Simulation summary

rev-vdW-DF2 gives solid Ag(C10H10F7O2)(PEt3) (C10H10F7O2 has SMILES CC(C)(C)C(=O)C=C([O-])C(F)(F)C(F)(F)C(F)(F)F) (molecular crystal, space group Pbcn, 8 formula units per primitive cell) a mean Ag-O bond length of 2.279 Å, a mean Ag-P bond length of 2.318 Å, a shortest intermolecular H-H contact of 2.07 Å, a shortest intermolecular O-H contact of 2.42 Å, a shortest intermolecular C-H contact of 2.85 Å and a shortest intermolecular Ag-Ag contact of 3.51 Å.